| Formula | Theory | 46 component of the elastic stiffness tensor in Voigt notation [GPa] |
|---|---|---|
| triplite-type Co2(PO4)F | r²SCAN+U | 3.5 |